Calculated properties

Compound & Symmetry & Case & Method & Remark & ΔE$_f$ [eV] \\
\hline
TiCu3Zn4 & P4/mmm & neutral Zn-on-Ti antisite, 32-atom cell, from the pure elements & HSE06 & doubtful: it includes the strain energy of another functional's geometry & 0.2 \\